We ran r2SCAN on cubic IrSn$_{2}$ [Fm$\bar{3}$m] and found that its density of states within about 0.4 eV of the Fermi level is 0.405 states/eV per atom. We ran rVV10 on monoclinic ordered ZrTaSe$_{3.5}$S$_{0.5}$ [Pm] (close pair) and found that its density of states within about 0.4 eV of the Fermi level is 0.407 states/eV per atom. We ran PBEsol on triclinic Nb$_{3}$O$_{6}$W [P1] (remark: doubtful: it relaxed to a cell whose proportions differ from the given one's by over 8%) and found that its density of states within about 0.4 eV of the Fermi level is 0.611 states/eV per atom. We ran SCAN+rVV10 on VW3Se8 [Pmm2] (remark: doubtful: a missing or small moment may come from starting with too little spin, or none) and found that its density of states within about 0.4 eV of the Fermi level is 0.269 states/eV per atom. We ran r2SCAN+rVV10 on O substituting for N (site 2 of 3) in Hf3Zr4N7 [R3] (1 in 14) and found that its density of states within about 0.4 eV of the Fermi level is 0.316 states/eV per atom. When Al at the Zn position in tetragonal AgSc$_{4}$Zn [P4/mmm] (1 in 4) is calculated with HSE06, the density of states within about 0.4 eV of the Fermi level is 0.942 states/eV per atom. We ran PBEsol on the neutral Pt vacancy (site 2 of 2) in monoclinic CrPt$_{4}$ [C2/m] (30-atom cell) and found that its density of states within about 0.4 eV of the Fermi level is 1.173 states/eV per atom, its net spin moment of the cell is 0.019 μB and its largest spin moment on one atom is 2.363 μB. When the neutral Ca vacancy in tetragonal Ca$_{2}$Pt$_{4}$Sn$_{3}$Zn [P$\bar{4}$m2] (30-atom cell) is calculated with PBEsol, the density of states within about 0.4 eV of the Fermi level is 0.510 states/eV per atom. We ran SCAN on orthorhombic Hf$_{2}$Pt$_{3}$ [Fmmm] and found that its density of states within about 0.4 eV of the Fermi level is 0.430 states/eV per atom. When Si at the Al position in trigonal Al$_{2}$O$_{9}$SnSr$_{3}$ [P$\bar{3}$m1] (25% Si) is calculated with OFR2 (remark: doubtful: the average over energy may be far from the value at the Fermi level itself, and can even change the other way), the density of states within about 0.4 eV of the Fermi level is 0.480 states/eV per atom. We ran r2SCAN+rVV10 on Co at the Ni position in tetragonal CuNiTi$_{4}$ [P4/mmm] (1 in 4) and found that its density of states within about 0.4 eV of the Fermi level is 0.707 states/eV per atom. We ran PBEsol on a neutral Nb antisite on the Ge site in hexagonal AlC$_{2}$GeNb$_{4}$ [P$\bar{6}$m2] (32-atom cell) and found that its density of states within about 0.4 eV of the Fermi level is 0.416 states/eV per atom.